Relaxed structures from a DFT study of these cases:
- a 2-atom Mn cluster on Ru(0001), with a quarter layer of O in hcp hollows (2×2)
- a single Mn adatom on Ru(0001), with a quarter layer of O in hcp hollows (2×2)
- a 3-atom Mn cluster on Ru(0001), with a quarter layer of O in hcp hollows (2×2)
- a 4-atom Mn cluster on Ru(0001), with a quarter layer of O in hcp hollows (2×2)
- a 5-atom Mn cluster on Ru(0001), with a quarter layer of O in hcp hollows (2×2)
- a 6-atom Mn cluster on Ru(0001), with a quarter layer of O in hcp hollows (2×2)

They can include metastable forms and reference structures, such as a clean host or a free molecule. Learned potentials proposed many of the starting structures, and made any amorphous part.

A slab (MnO4Ru64, net moment 2.5 μB), relaxed in r2SCAN+rVV10 with the first 32 atoms held:
69
Lattice="10.788 0 0 -5.394 9.3427 0 0 0 26" pbc="T T F"
Ru -0.004 1.56 2
Ru 2.693 1.56 2
Ru 5.39 1.56 2
Ru 8.087 1.56 2
Ru -1.353 3.896 2
Ru 1.344 3.896 2
Ru 4.041 3.896 2
Ru 6.738 3.896 2
Ru -2.701 6.231 2
Ru -0.004 6.231 2
Ru 2.693 6.231 2
Ru 5.39 6.231 2
Ru -4.05 8.567 2
Ru -1.353 8.567 2
Ru 1.344 8.567 2
Ru 4.041 8.567 2
Ru 1.344 0.781 4.126
Ru 4.041 0.781 4.126
Ru 6.738 0.781 4.126
Ru 9.435 0.781 4.126
Ru -0.004 3.117 4.126
Ru 2.693 3.117 4.126
Ru 5.39 3.117 4.126
Ru 8.087 3.117 4.126
Ru -1.353 5.453 4.126
Ru 1.344 5.453 4.126
Ru 4.041 5.453 4.126
Ru 6.738 5.453 4.126
Ru -2.701 7.788 4.126
Ru -0.004 7.788 4.126
Ru 2.693 7.788 4.126
Ru 5.39 7.788 4.126
Ru -0.002 1.558 6.22
Ru 5.395 1.557 6.216
Ru 1.316 3.912 6.242
Ru -2.703 6.232 6.224
Ru 2.695 6.23 6.22
Ru 2.693 1.527 6.262
Ru 8.088 1.531 6.268
Ru -1.334 3.908 6.272
Ru 4.07 3.911 6.262
Ru 6.727 3.912 6.253
Ru -0.005 6.208 6.272
Ru 5.389 6.204 6.275
Ru -4.026 8.581 6.275
Ru -1.372 8.568 6.252
Ru 1.37 8.58 6.268
Ru 4.019 8.58 6.274
Ru 2.688 3.12 8.267
Ru 8.081 3.113 8.268
Ru -0.004 7.796 8.268
Ru 5.394 7.786 8.277
Ru 1.428 0.737 8.39
Ru 3.981 0.718 8.37
Ru 6.815 0.737 8.38
Ru 9.35 0.734 8.369
Ru 0.004 3.207 8.368
Ru 5.413 3.201 8.37
Ru -1.267 5.403 8.37
Ru 1.271 5.4 8.368
Ru 4.121 5.402 8.39
Ru 6.659 5.406 8.367
Ru -2.701 7.88 8.366
Ru 2.691 7.886 8.369
O -0.026 1.545 9.497
O -2.702 6.232 9.492
O 2.695 6.257 9.497
O 5.408 1.55 9.66
Mn 3.776 2.479 10.424

A slab (MnO4Ru64, net moment 3.1 μB), relaxed in r2SCAN+rVV10 with the first 32 atoms held:
69
Lattice="10.788 0 0 -5.394 9.3427 0 0 0 26" pbc="T T F"
Ru -0.004 1.56 2
Ru 2.693 1.56 2
Ru 5.39 1.56 2
Ru 8.087 1.56 2
Ru -1.353 3.896 2
Ru 1.344 3.896 2
Ru 4.041 3.896 2
Ru 6.738 3.896 2
Ru -2.701 6.231 2
Ru -0.004 6.231 2
Ru 2.693 6.231 2
Ru 5.39 6.231 2
Ru -4.05 8.567 2
Ru -1.353 8.567 2
Ru 1.344 8.567 2
Ru 4.041 8.567 2
Ru 1.344 0.781 4.126
Ru 4.041 0.781 4.126
Ru 6.738 0.781 4.126
Ru 9.435 0.781 4.126
Ru -0.004 3.117 4.126
Ru 2.693 3.117 4.126
Ru 5.39 3.117 4.126
Ru 8.087 3.117 4.126
Ru -1.353 5.453 4.126
Ru 1.344 5.453 4.126
Ru 4.041 5.453 4.126
Ru 6.738 5.453 4.126
Ru -2.701 7.788 4.126
Ru -0.004 7.788 4.126
Ru 2.693 7.788 4.126
Ru 5.39 7.788 4.126
Ru -0.006 1.559 6.22
Ru 5.399 1.566 6.219
Ru 1.336 3.89 6.24
Ru -2.704 6.23 6.221
Ru -0.013 6.227 6.242
Ru 2.691 6.23 6.243
Ru 5.402 6.212 6.238
Ru 4.033 8.589 6.234
Ru 2.692 1.542 6.288
Ru 8.083 1.528 6.274
Ru -1.332 3.908 6.266
Ru 4.055 3.891 6.26
Ru 6.708 3.909 6.275
Ru -4.032 8.577 6.286
Ru -1.368 8.576 6.288
Ru 1.346 8.581 6.261
Ru 8.082 3.115 8.272
Ru 2.691 3.172 8.291
Ru 1.261 5.403 8.316
Ru 0.043 7.758 8.294
Ru 5.325 7.751 8.289
Ru 1.429 0.739 8.379
Ru 3.97 0.74 8.377
Ru 6.835 0.73 8.37
Ru 9.371 0.777 8.364
Ru -0.003 3.208 8.36
Ru 5.391 3.228 8.371
Ru -1.273 5.408 8.36
Ru 6.7 5.4 8.365
Ru 4.103 5.454 8.362
Ru 2.724 7.846 8.356
Ru -2.695 7.882 8.379
O 0.009 1.577 9.502
O 5.405 1.571 9.481
O -2.682 6.234 9.503
O 4.037 7.006 9.836
Mn 2.398 6.131 10.417

A slab (MnO4Ru64, net moment 3.9 μB), relaxed in RPBE with the first 32 atoms held:
69
Lattice="10.788 0 0 -5.394 9.3427 0 0 0 26" pbc="T T F"
Ru -0.004 1.56 2
Ru 2.693 1.56 2
Ru 5.39 1.56 2
Ru 8.087 1.56 2
Ru -1.353 3.896 2
Ru 1.344 3.896 2
Ru 4.041 3.896 2
Ru 6.738 3.896 2
Ru -2.701 6.231 2
Ru -0.004 6.231 2
Ru 2.693 6.231 2
Ru 5.39 6.231 2
Ru -4.05 8.567 2
Ru -1.353 8.567 2
Ru 1.344 8.567 2
Ru 4.041 8.567 2
Ru 1.344 0.781 4.126
Ru 4.041 0.781 4.126
Ru 6.738 0.781 4.126
Ru 9.435 0.781 4.126
Ru -0.004 3.117 4.126
Ru 2.693 3.117 4.126
Ru 5.39 3.117 4.126
Ru 8.087 3.117 4.126
Ru -1.353 5.453 4.126
Ru 1.344 5.453 4.126
Ru 4.041 5.453 4.126
Ru 6.738 5.453 4.126
Ru -2.701 7.788 4.126
Ru -0.004 7.788 4.126
Ru 2.693 7.788 4.126
Ru 5.39 7.788 4.126
Ru 2.692 1.532 6.312
Ru 8.088 1.536 6.318
Ru -0.002 1.558 6.262
Ru 5.394 1.557 6.26
Ru -1.337 3.905 6.325
Ru 1.319 3.91 6.291
Ru 4.065 3.91 6.312
Ru 6.729 3.91 6.305
Ru -2.704 6.233 6.265
Ru -0.005 6.212 6.325
Ru 2.695 6.23 6.262
Ru 5.388 6.207 6.328
Ru -4.03 8.58 6.328
Ru -1.37 8.568 6.304
Ru 1.365 8.578 6.318
Ru 4.023 8.577 6.327
Ru 2.687 3.121 8.362
Ru 8.08 3.113 8.359
Ru -0.004 7.796 8.359
Ru 5.393 7.787 8.37
Ru 1.417 0.742 8.493
Ru 3.996 0.728 8.473
Ru 6.803 0.744 8.476
Ru 9.36 0.74 8.466
Ru 0.002 3.197 8.467
Ru 5.412 3.183 8.473
Ru -1.277 5.409 8.468
Ru 1.278 5.407 8.467
Ru 4.111 5.409 8.492
Ru 6.667 5.413 8.464
Ru -2.703 7.87 8.464
Ru 2.691 7.874 8.466
O -2.703 6.232 9.649
O -0.031 1.547 9.658
O 2.691 6.261 9.658
O 5.411 1.548 9.833
Mn 3.754 2.494 10.526

A slab (MnO4Ru64, net moment 3.7 μB), relaxed in PBEsol with the first 32 atoms held:
69
Lattice="10.788 0 0 -5.394 9.3427 0 0 0 26" pbc="T T F"
Ru -0.004 1.56 2
Ru 2.693 1.56 2
Ru 5.39 1.56 2
Ru 8.087 1.56 2
Ru -1.353 3.896 2
Ru 1.344 3.896 2
Ru 4.041 3.896 2
Ru 6.738 3.896 2
Ru -2.701 6.231 2
Ru -0.004 6.231 2
Ru 2.693 6.231 2
Ru 5.39 6.231 2
Ru -4.05 8.567 2
Ru -1.353 8.567 2
Ru 1.344 8.567 2
Ru 4.041 8.567 2
Ru 1.344 0.781 4.126
Ru 4.041 0.781 4.126
Ru 6.738 0.781 4.126
Ru 9.435 0.781 4.126
Ru -0.004 3.117 4.126
Ru 2.693 3.117 4.126
Ru 5.39 3.117 4.126
Ru 8.087 3.117 4.126
Ru -1.353 5.453 4.126
Ru 1.344 5.453 4.126
Ru 4.041 5.453 4.126
Ru 6.738 5.453 4.126
Ru -2.701 7.788 4.126
Ru -0.004 7.788 4.126
Ru 2.693 7.788 4.126
Ru 5.39 7.788 4.126
Ru -0.001 1.558 6.216
Ru 5.395 1.557 6.213
Ru 1.315 3.912 6.231
Ru 6.729 3.912 6.243
Ru -2.704 6.233 6.219
Ru 2.695 6.229 6.216
Ru -1.371 8.566 6.243
Ru 2.693 1.529 6.252
Ru 8.087 1.534 6.259
Ru -1.336 3.906 6.262
Ru 4.068 3.91 6.252
Ru -0.005 6.211 6.262
Ru 5.388 6.205 6.266
Ru -4.028 8.582 6.266
Ru 1.367 8.579 6.259
Ru 4.021 8.579 6.265
Ru 2.684 3.122 8.259
Ru 8.08 3.113 8.258
Ru -0.005 7.797 8.258
Ru 5.393 7.787 8.266
Ru 1.423 0.742 8.379
Ru 3.989 0.719 8.36
Ru 6.811 0.739 8.364
Ru 9.355 0.738 8.353
Ru 0.003 3.202 8.353
Ru 5.417 3.194 8.361
Ru -1.273 5.406 8.353
Ru 1.274 5.404 8.353
Ru 4.115 5.404 8.378
Ru 6.663 5.411 8.351
Ru -2.703 7.874 8.351
Ru 2.69 7.879 8.353
O -0.027 1.549 9.482
O -2.701 6.231 9.475
O 2.691 6.256 9.482
O 5.407 1.55 9.648
Mn 3.793 2.472 10.312

A slab (Mn2O4Ru64), relaxed in r2SCAN+rVV10 with the first 32 atoms held:
70
Lattice="10.788 0 0 -5.394 9.3427 0 0 0 26" pbc="T T F"
Ru -0.004 1.56 2
Ru 2.693 1.56 2
Ru 5.39 1.56 2
Ru 8.087 1.56 2
Ru -1.353 3.896 2
Ru 1.344 3.896 2
Ru 4.041 3.896 2
Ru 6.738 3.896 2
Ru -2.701 6.231 2
Ru -0.004 6.231 2
Ru 2.693 6.231 2
Ru 5.39 6.231 2
Ru -4.05 8.567 2
Ru -1.353 8.567 2
Ru 1.344 8.567 2
Ru 4.041 8.567 2
Ru 1.344 0.781 4.126
Ru 4.041 0.781 4.126
Ru 6.738 0.781 4.126
Ru 9.435 0.781 4.126
Ru -0.004 3.117 4.126
Ru 2.693 3.117 4.126
Ru 5.39 3.117 4.126
Ru 8.087 3.117 4.126
Ru -1.353 5.453 4.126
Ru 1.344 5.453 4.126
Ru 4.041 5.453 4.126
Ru 6.738 5.453 4.126
Ru -2.701 7.788 4.126
Ru -0.004 7.788 4.126
Ru 2.693 7.788 4.126
Ru 5.39 7.788 4.126
Ru -0.004 1.554 6.228
Ru 5.39 1.565 6.227
Ru -2.7 6.224 6.216
Ru 2.692 6.223 6.216
Ru -4.027 8.582 6.249
Ru -1.365 8.587 6.237
Ru 1.356 8.587 6.237
Ru 4.019 8.582 6.248
Ru 2.691 1.533 6.275
Ru 8.089 1.533 6.275
Ru -1.328 3.908 6.268
Ru 1.321 3.908 6.267
Ru 4.066 3.904 6.264
Ru 6.714 3.904 6.262
Ru -0.004 6.199 6.255
Ru 5.39 6.199 6.266
Ru -0.005 7.78 8.246
Ru 2.693 3.121 8.269
Ru 8.087 3.121 8.269
Ru 5.39 7.777 8.339
Ru -2.662 7.864 8.339
Ru 2.652 7.862 8.336
Ru 1.425 0.733 8.389
Ru 3.962 0.734 8.364
Ru 6.816 0.735 8.364
Ru 9.354 0.732 8.39
Ru -0.003 3.219 8.369
Ru 5.39 3.219 8.37
Ru -1.274 5.41 8.376
Ru 1.267 5.411 8.377
Ru 4.102 5.395 8.384
Ru 6.679 5.394 8.383
O -0.004 1.601 9.495
O 5.389 1.568 9.486
O -2.671 6.212 9.66
O 2.664 6.215 9.659
Mn -4.058 7.389 10.48
Mn 4.036 7.418 10.478

A slab (Mn2O4Ru64), relaxed in r2SCAN+rVV10 with the first 32 atoms held:
70
Lattice="10.788 0 0 -5.394 9.3427 0 0 0 26" pbc="T T F"
Ru -0.004 1.56 2
Ru 2.693 1.56 2
Ru 5.39 1.56 2
Ru 8.087 1.56 2
Ru -1.353 3.896 2
Ru 1.344 3.896 2
Ru 4.041 3.896 2
Ru 6.738 3.896 2
Ru -2.701 6.231 2
Ru -0.004 6.231 2
Ru 2.693 6.231 2
Ru 5.39 6.231 2
Ru -4.05 8.567 2
Ru -1.353 8.567 2
Ru 1.344 8.567 2
Ru 4.041 8.567 2
Ru 1.344 0.781 4.126
Ru 4.041 0.781 4.126
Ru 6.738 0.781 4.126
Ru 9.435 0.781 4.126
Ru -0.004 3.117 4.126
Ru 2.693 3.117 4.126
Ru 5.39 3.117 4.126
Ru 8.087 3.117 4.126
Ru -1.353 5.453 4.126
Ru 1.344 5.453 4.126
Ru 4.041 5.453 4.126
Ru 6.738 5.453 4.126
Ru -2.701 7.788 4.126
Ru -0.004 7.788 4.126
Ru 2.693 7.788 4.126
Ru 5.39 7.788 4.126
Ru 8.099 1.54 6.236
Ru 0 1.558 6.227
Ru 5.382 1.564 6.216
Ru -1.33 3.897 6.238
Ru -2.708 6.233 6.217
Ru -0.003 6.204 6.249
Ru 2.688 6.234 6.228
Ru 1.369 8.579 6.247
Ru 2.688 1.534 6.264
Ru 1.322 3.91 6.275
Ru 4.064 3.909 6.267
Ru 6.711 3.911 6.254
Ru 5.388 6.204 6.267
Ru -4.031 8.584 6.261
Ru -1.38 8.582 6.266
Ru 4.017 8.579 6.275
Ru 8.08 3.121 8.246
Ru 6.822 0.78 8.334
Ru 2.696 3.113 8.269
Ru -1.305 5.382 8.343
Ru -0.013 7.791 8.34
Ru 5.393 7.787 8.268
Ru 1.431 0.731 8.37
Ru 9.356 0.736 8.363
Ru 3.96 0.756 8.386
Ru -0.005 3.208 8.364
Ru 5.393 3.205 8.376
Ru 1.262 5.406 8.387
Ru 4.128 5.402 8.368
Ru 6.66 5.404 8.375
Ru -2.725 7.869 8.382
Ru 2.69 7.882 8.389
O 0.002 1.556 9.487
O 2.726 6.209 9.496
O 5.388 1.595 9.659
O -2.74 6.211 9.66
Mn -1.049 6.867 10.477
Mn 0.363 9.149 10.475

A slab (Mn2O4Ru64, net moment 2.8 μB), relaxed in r2SCAN+rVV10 with the first 32 atoms held:
70
Lattice="10.788 0 0 -5.394 9.3427 0 0 0 26" pbc="T T F"
Ru -0.004 1.56 2
Ru 2.693 1.56 2
Ru 5.39 1.56 2
Ru 8.087 1.56 2
Ru -1.353 3.896 2
Ru 1.344 3.896 2
Ru 4.041 3.896 2
Ru 6.738 3.896 2
Ru -2.701 6.231 2
Ru -0.004 6.231 2
Ru 2.693 6.231 2
Ru 5.39 6.231 2
Ru -4.05 8.567 2
Ru -1.353 8.567 2
Ru 1.344 8.567 2
Ru 4.041 8.567 2
Ru 1.344 0.781 4.126
Ru 4.041 0.781 4.126
Ru 6.738 0.781 4.126
Ru 9.435 0.781 4.126
Ru -0.004 3.117 4.126
Ru 2.693 3.117 4.126
Ru 5.39 3.117 4.126
Ru 8.087 3.117 4.126
Ru -1.353 5.453 4.126
Ru 1.344 5.453 4.126
Ru 4.041 5.453 4.126
Ru 6.738 5.453 4.126
Ru -2.701 7.788 4.126
Ru -0.004 7.788 4.126
Ru 2.693 7.788 4.126
Ru 5.39 7.788 4.126
Ru 8.097 1.548 6.225
Ru -0.008 1.557 6.218
Ru 2.679 1.551 6.239
Ru 5.388 1.556 6.244
Ru -2.702 6.234 6.207
Ru 2.692 6.232 6.222
Ru -1.339 3.908 6.28
Ru 1.328 3.905 6.287
Ru 4.044 3.915 6.253
Ru 6.734 3.91 6.257
Ru -0.002 6.217 6.289
Ru 5.385 6.203 6.269
Ru -4.029 8.582 6.275
Ru -1.365 8.564 6.251
Ru 1.355 8.559 6.251
Ru 4.02 8.579 6.274
Ru 3.984 0.746 8.316
Ru 6.796 0.746 8.312
Ru 2.736 3.088 8.287
Ru 5.36 3.148 8.332
Ru 8.059 3.095 8.301
Ru -0.008 7.847 8.299
Ru 5.394 7.783 8.275
Ru 1.432 0.735 8.367
Ru 9.356 0.744 8.368
Ru -0.009 3.212 8.379
Ru -1.276 5.409 8.389
Ru 1.269 5.407 8.38
Ru 4.124 5.409 8.373
Ru 6.69 5.439 8.382
Ru -2.7 7.873 8.372
Ru 2.698 7.883 8.366
O 0.005 1.558 9.488
O 2.699 6.236 9.491
O -2.671 6.269 9.552
Mn 5.437 1.342 10.437
Mn 6.697 3.785 10.458
O 6.146 2.532 11.605

A slab (Mn2O4Ru64), relaxed in RPBE with the first 32 atoms held:
70
Lattice="10.788 0 0 -5.394 9.3427 0 0 0 26" pbc="T T F"
Ru -0.004 1.56 2
Ru 2.693 1.56 2
Ru 5.39 1.56 2
Ru 8.087 1.56 2
Ru -1.353 3.896 2
Ru 1.344 3.896 2
Ru 4.041 3.896 2
Ru 6.738 3.896 2
Ru -2.701 6.231 2
Ru -0.004 6.231 2
Ru 2.693 6.231 2
Ru 5.39 6.231 2
Ru -4.05 8.567 2
Ru -1.353 8.567 2
Ru 1.344 8.567 2
Ru 4.041 8.567 2
Ru 1.344 0.781 4.126
Ru 4.041 0.781 4.126
Ru 6.738 0.781 4.126
Ru 9.435 0.781 4.126
Ru -0.004 3.117 4.126
Ru 2.693 3.117 4.126
Ru 5.39 3.117 4.126
Ru 8.087 3.117 4.126
Ru -1.353 5.453 4.126
Ru 1.344 5.453 4.126
Ru 4.041 5.453 4.126
Ru 6.738 5.453 4.126
Ru -2.701 7.788 4.126
Ru -0.004 7.788 4.126
Ru 2.693 7.788 4.126
Ru 5.39 7.788 4.126
Ru 2.688 1.538 6.316
Ru 8.099 1.544 6.289
Ru 0 1.558 6.268
Ru 5.383 1.563 6.259
Ru -1.333 3.894 6.291
Ru 1.326 3.908 6.33
Ru 4.059 3.907 6.317
Ru 6.716 3.908 6.305
Ru -2.707 6.234 6.26
Ru -0.002 6.209 6.299
Ru 2.687 6.234 6.269
Ru 5.388 6.21 6.317
Ru -4.034 8.582 6.314
Ru -1.373 8.579 6.32
Ru 1.365 8.575 6.297
Ru 4.02 8.576 6.33
Ru 8.081 3.12 8.336
Ru 6.807 0.786 8.434
Ru 2.697 3.114 8.362
Ru -1.319 5.391 8.441
Ru -0.01 7.79 8.441
Ru 5.393 7.786 8.361
Ru 1.423 0.735 8.465
Ru 9.367 0.741 8.462
Ru 3.978 0.767 8.489
Ru -0.004 3.197 8.462
Ru 5.39 3.187 8.467
Ru 1.273 5.41 8.491
Ru 4.12 5.407 8.462
Ru 6.676 5.416 8.467
Ru -2.724 7.849 8.484
Ru 2.693 7.871 8.494
O 0.004 1.555 9.643
O 2.737 6.203 9.655
O 5.395 1.597 9.831
O -2.739 6.206 9.833
Mn -1.014 6.876 10.59
Mn 0.357 9.112 10.588

A slab (Mn2O4Ru64), relaxed in PBEsol with the first 32 atoms held:
70
Lattice="10.788 0 0 -5.394 9.3427 0 0 0 26" pbc="T T F"
Ru -0.004 1.56 2
Ru 2.693 1.56 2
Ru 5.39 1.56 2
Ru 8.087 1.56 2
Ru -1.353 3.896 2
Ru 1.344 3.896 2
Ru 4.041 3.896 2
Ru 6.738 3.896 2
Ru -2.701 6.231 2
Ru -0.004 6.231 2
Ru 2.693 6.231 2
Ru 5.39 6.231 2
Ru -4.05 8.567 2
Ru -1.353 8.567 2
Ru 1.344 8.567 2
Ru 4.041 8.567 2
Ru 1.344 0.781 4.126
Ru 4.041 0.781 4.126
Ru 6.738 0.781 4.126
Ru 9.435 0.781 4.126
Ru -0.004 3.117 4.126
Ru 2.693 3.117 4.126
Ru 5.39 3.117 4.126
Ru 8.087 3.117 4.126
Ru -1.353 5.453 4.126
Ru 1.344 5.453 4.126
Ru 4.041 5.453 4.126
Ru 6.738 5.453 4.126
Ru -2.701 7.788 4.126
Ru -0.004 7.788 4.126
Ru 2.693 7.788 4.126
Ru 5.39 7.788 4.126
Ru 8.099 1.545 6.231
Ru 0.001 1.557 6.222
Ru 5.384 1.562 6.215
Ru -1.333 3.893 6.232
Ru 6.716 3.909 6.248
Ru -2.706 6.234 6.215
Ru -0.004 6.201 6.234
Ru 2.687 6.235 6.223
Ru -4.034 8.585 6.25
Ru 1.371 8.581 6.233
Ru 2.686 1.537 6.251
Ru 1.325 3.909 6.266
Ru 4.061 3.908 6.258
Ru 5.389 6.208 6.258
Ru -1.379 8.582 6.256
Ru 4.019 8.577 6.266
Ru 8.081 3.12 8.24
Ru 9.362 0.737 8.348
Ru 6.82 0.777 8.336
Ru 2.697 3.113 8.259
Ru -0.002 3.202 8.348
Ru -1.306 5.385 8.34
Ru 4.125 5.404 8.35
Ru -0.003 7.786 8.314
Ru 5.395 7.786 8.259
Ru 1.428 0.733 8.351
Ru 3.967 0.768 8.381
Ru 5.392 3.197 8.356
Ru 1.267 5.409 8.374
Ru 6.668 5.41 8.356
Ru -2.729 7.857 8.378
Ru 2.69 7.877 8.376
O 0.004 1.555 9.467
O 2.729 6.209 9.476
O 5.395 1.602 9.649
O -2.739 6.203 9.649
Mn -1.088 6.961 10.357
Mn 0.21 9.139 10.357

A slab (Mn3O4Ru64, net moment 3.7 μB), relaxed in r2SCAN+rVV10 with the first 32 atoms held:
71
Lattice="10.788 0 0 -5.394 9.3427 0 0 0 26" pbc="T T F"
Ru -0.004 1.56 2
Ru 2.693 1.56 2
Ru 5.39 1.56 2
Ru 8.087 1.56 2
Ru -1.353 3.896 2
Ru 1.344 3.896 2
Ru 4.041 3.896 2
Ru 6.738 3.896 2
Ru -2.701 6.231 2
Ru -0.004 6.231 2
Ru 2.693 6.231 2
Ru 5.39 6.231 2
Ru -4.05 8.567 2
Ru -1.353 8.567 2
Ru 1.344 8.567 2
Ru 4.041 8.567 2
Ru 1.344 0.781 4.126
Ru 4.041 0.781 4.126
Ru 6.738 0.781 4.126
Ru 9.435 0.781 4.126
Ru -0.004 3.117 4.126
Ru 2.693 3.117 4.126
Ru 5.39 3.117 4.126
Ru 8.087 3.117 4.126
Ru -1.353 5.453 4.126
Ru 1.344 5.453 4.126
Ru 4.041 5.453 4.126
Ru 6.738 5.453 4.126
Ru -2.701 7.788 4.126
Ru -0.004 7.788 4.126
Ru 2.693 7.788 4.126
Ru 5.39 7.788 4.126
Ru 5.394 1.543 6.217
Ru -0.008 1.563 6.22
Ru 6.738 3.918 6.235
Ru -2.696 6.229 6.232
Ru -0.018 6.213 6.244
Ru 2.709 6.232 6.223
Ru -4.023 8.557 6.241
Ru 2.697 1.537 6.254
Ru 8.093 1.53 6.262
Ru -1.321 3.907 6.264
Ru 1.329 3.909 6.254
Ru 4.061 3.909 6.252
Ru 5.39 6.199 6.265
Ru -1.376 8.582 6.268
Ru 1.371 8.58 6.263
Ru 4.019 8.579 6.259
Ru 1.376 0.711 8.324
Ru 8.096 3.109 8.253
Ru 5.441 3.175 8.311
Ru 1.274 5.461 8.329
Ru 0.001 7.796 8.258
Ru 5.381 7.787 8.253
Ru 3.958 0.738 8.412
Ru 6.821 0.734 8.369
Ru 9.362 0.741 8.367
Ru 2.697 3.101 8.35
Ru -0.003 3.202 8.402
Ru -1.266 5.404 8.359
Ru 4.125 5.403 8.414
Ru 6.664 5.411 8.356
Ru -2.702 7.878 8.361
Ru 2.692 7.872 8.366
O -2.69 6.227 9.477
O 5.439 1.548 9.639
O -0.038 1.531 9.664
O 2.685 6.276 9.652
Mn 1.635 2.025 10.525
Mn 4.231 2.89 10.49
Mn 2.227 4.595 10.571

A slab (Mn3O4Ru64, net moment 3.9 μB), relaxed in r2SCAN+rVV10 with the first 32 atoms held:
71
Lattice="10.788 0 0 -5.394 9.3427 0 0 0 26" pbc="T T F"
Ru -0.004 1.56 2
Ru 2.693 1.56 2
Ru 5.39 1.56 2
Ru 8.087 1.56 2
Ru -1.353 3.896 2
Ru 1.344 3.896 2
Ru 4.041 3.896 2
Ru 6.738 3.896 2
Ru -2.701 6.231 2
Ru -0.004 6.231 2
Ru 2.693 6.231 2
Ru 5.39 6.231 2
Ru -4.05 8.567 2
Ru -1.353 8.567 2
Ru 1.344 8.567 2
Ru 4.041 8.567 2
Ru 1.344 0.781 4.126
Ru 4.041 0.781 4.126
Ru 6.738 0.781 4.126
Ru 9.435 0.781 4.126
Ru -0.004 3.117 4.126
Ru 2.693 3.117 4.126
Ru 5.39 3.117 4.126
Ru 8.087 3.117 4.126
Ru -1.353 5.453 4.126
Ru 1.344 5.453 4.126
Ru 4.041 5.453 4.126
Ru 6.738 5.453 4.126
Ru -2.701 7.788 4.126
Ru -0.004 7.788 4.126
Ru 2.693 7.788 4.126
Ru 5.39 7.788 4.126
Ru 2.689 1.534 6.244
Ru 0.002 1.556 6.209
Ru 5.388 1.563 6.209
Ru 1.323 3.893 6.238
Ru -2.692 6.229 6.227
Ru 2.704 6.224 6.213
Ru 8.1 1.534 6.253
Ru -1.331 3.905 6.275
Ru 4.07 3.906 6.254
Ru 6.719 3.908 6.263
Ru -0.002 6.204 6.256
Ru 5.396 6.204 6.268
Ru -4.027 8.574 6.278
Ru -1.372 8.576 6.254
Ru 1.366 8.573 6.26
Ru 4.025 8.582 6.264
Ru 2.697 3.118 8.244
Ru 8.083 3.109 8.27
Ru 1.288 5.385 8.341
Ru -0.002 7.799 8.332
Ru 5.382 7.786 8.278
Ru 1.421 0.733 8.364
Ru 3.96 0.756 8.35
Ru 6.789 0.79 8.377
Ru 9.381 0.752 8.387
Ru -0.008 3.198 8.362
Ru 5.389 3.197 8.362
Ru -1.268 5.407 8.385
Ru 4.124 5.4 8.361
Ru 6.65 5.4 8.363
Ru 2.711 7.826 8.408
Ru -2.701 7.877 8.382
O 0.043 1.577 9.52
O -2.732 6.209 9.487
O 5.285 1.637 9.67
O 2.724 6.097 9.651
Mn 8.07 0.008 10.504
Mn 1.106 6.876 10.512
Mn -0.08 9.203 10.523

A slab (Mn3O4Ru64, net moment 3.9 μB), relaxed in r2SCAN+rVV10 with the first 32 atoms held:
71
Lattice="10.788 0 0 -5.394 9.3427 0 0 0 26" pbc="T T F"
Ru -0.004 1.56 2
Ru 2.693 1.56 2
Ru 5.39 1.56 2
Ru 8.087 1.56 2
Ru -1.353 3.896 2
Ru 1.344 3.896 2
Ru 4.041 3.896 2
Ru 6.738 3.896 2
Ru -2.701 6.231 2
Ru -0.004 6.231 2
Ru 2.693 6.231 2
Ru 5.39 6.231 2
Ru -4.05 8.567 2
Ru -1.353 8.567 2
Ru 1.344 8.567 2
Ru 4.041 8.567 2
Ru 1.344 0.781 4.126
Ru 4.041 0.781 4.126
Ru 6.738 0.781 4.126
Ru 9.435 0.781 4.126
Ru -0.004 3.117 4.126
Ru 2.693 3.117 4.126
Ru 5.39 3.117 4.126
Ru 8.087 3.117 4.126
Ru -1.353 5.453 4.126
Ru 1.344 5.453 4.126
Ru 4.041 5.453 4.126
Ru 6.738 5.453 4.126
Ru -2.701 7.788 4.126
Ru -0.004 7.788 4.126
Ru 2.693 7.788 4.126
Ru 5.39 7.788 4.126
Ru 5.387 1.547 6.216
Ru -0.013 1.567 6.222
Ru 4.059 3.911 6.248
Ru 6.736 3.92 6.234
Ru -2.703 6.233 6.232
Ru -0.022 6.213 6.24
Ru 2.702 6.235 6.223
Ru -4.025 8.561 6.24
Ru 2.691 1.538 6.253
Ru 8.087 1.531 6.259
Ru -1.326 3.911 6.26
Ru 1.326 3.911 6.254
Ru 5.386 6.199 6.264
Ru -1.379 8.583 6.267
Ru 1.367 8.584 6.26
Ru 4.017 8.581 6.258
Ru 1.374 0.709 8.335
Ru 8.095 3.11 8.255
Ru 5.443 3.177 8.32
Ru 1.266 5.462 8.338
Ru 0.001 7.794 8.26
Ru 5.38 7.785 8.257
Ru 3.958 0.735 8.416
Ru 6.817 0.736 8.378
Ru 9.357 0.737 8.373
Ru 2.695 3.097 8.358
Ru -0.006 3.209 8.407
Ru -1.269 5.403 8.364
Ru 4.123 5.406 8.424
Ru 6.66 5.408 8.362
Ru -2.701 7.884 8.367
Ru 2.692 7.878 8.371
O -2.698 6.231 9.481
O 5.43 1.552 9.648
O -0.048 1.536 9.666
O 2.676 6.29 9.658
Mn 1.616 2.061 10.527
Mn 4.224 2.909 10.488
Mn 2.229 4.618 10.59
